Computed values

* (100)-oriented ferroelectric orthorhombic HfO₂ surface, 10.5-Å-thick slab: r2SCAN ionization energy 7.38 eV
* (010)-oriented Sc₃Al₂N₅ surface (space group Immm), 6.6-Å-thick slab: PBEsol ionization energy 3.91 eV
* CdHgZn3S5 (space group R3m), (11-20) surface, 7.8 Å film: PBE ionization energy 5.99 eV
* galena (PbS) (space group Fm3̄m), (001)-oriented surface, 9.0-Å-thick slab: revTPSS ionization energy 4.48 eV [experiment: PbS (Fm-3m): ionisation energy = 5 eV (photoemission threshold)]
* Sb₂S₃ (space group C2/m), two-dimensional structure, thickness 1 layer: r2SCAN+D3(BJ) ionization energy 6.28 eV
* (111)-oriented vacancy-ordered double perovskite Cs₂PbCl₆ surface, 12.5-Å-thick slab: PBE ionization energy 6.97 eV
* (110)-oriented B3 MgO surface, 8.0-Å-thick slab: r2SCAN+rVV10 ionization energy 5.72 eV [experiment: MgO (Fm-3m): ionisation energy = 6.7 eV (MIES)]
* (110)-oriented anatase-type ZrO₂ surface, 5.6-Å-thick slab: HSE06@PBE ionization energy 7.86 eV
* BeCl₂ (space group P3̄m1), two-dimensional structure, 4-layer stack: rSCAN ionization energy 8.02 eV
* CsI (space group Fm-3m), (001) surface, 7.8 Å film: r2SCAN+D4 ionization energy 5.66 eV [experiment: CsI (Pm-3m): ionisation energy = 6.4 eV (photoemission threshold)]
* (100)-oriented Sr₂GaSbO₆ surface (space group I4/m), 11.0-Å-thick slab: r2SCAN ionization energy 6.25 eV
* CdZnSe2 (space group R3m), (11-20) surface, 4.1 Å film: HSE06@PBE ionization energy 6.34 eV
* (100)-oriented anatase TiO₂ surface (space group I4₁/amd), 3.8-Å-thick slab: HSE06 ionization energy 8.54 eV [experiment: TiO2 (anatase, I41/amd): ionisation energy = 7.3 eV (valence band maximum relative to vacuum)]
* Sc2InGaN4 (space group P4/mmm), (110) surface, 9.0 Å film: LDA ionization energy 4.37 eV
* In3GaSb4 (space group Cm), (010) surface, 9.3 Å film: PBE ionization energy 4.57 eV
* (100)-oriented In₂SeS surface (space group Pmn2₁), 8.1-Å-thick slab: MS2 ionization energy 5.55 eV
* (112̄0)-oriented Li₄SSe surface (space group R3̄m), 8.3-Å-thick slab: HSE06 ionization energy 5.92 eV
* Sb₄S₃Te₃ (space group C2/m), two-dimensional structure, 2-layer stack: HSE06@PBE ionization energy 5.07 eV
* Al5InAs6 (space group Cm), (010) surface, 6.1 Å film: r2SCAN ionization energy 5.57 eV
* Ge₂PBr (space group Pmn2₁), two-dimensional structure, thickness 1 layer: HSE06@PBE ionization energy 5.72 eV
* LuTlAsCl (space group R3m), sheet, 1 layer: PBEsol+D3(BJ) (remark: doubtful) ionization energy 5.07 eV
* BiSb₃Se₂Te₂S₂, two-dimensional structure: PBEsol ionization energy 5.18 eV
* Sn2GeSi3P6, sheet: PBE0@PBE (remark: doubtful) ionization energy 6.36 eV
* (100)-oriented Al₃PAs₂ surface (space group I4̄m2), 7.9-Å-thick slab: RPBE ionization energy 5.22 eV